{"compound": "Y2RuNi", "space_group": "P4/mmm", "system": "Lu substituting for Y, 1 in 16", "method": "DFT-PBEsol", "N(E) within ~0.4 eV of E_F [states/eV per atom]": 0.465}